PBE predicts that orthorhombic Ta2NbCo3Ge2Si (Amm2) (remark: doubtful: it includes the strain energy of another functional's geometry) has an energy of mixing from Nb3Co3Ge2Si and Ta3Co3Ge2Si in the P-62m structure of -0.859 meV/atom.
PBEsol predicts that a slab model of the (0001) surface of Te (about 14 Å thick, with S for the outermost Te) has a mean distance to the nearest neighbour of 2.581 Å, a height between the outermost atoms of 10.36 Å and a distance from a replaced site to the nearest atom of the rest of the film of 2.342 Å.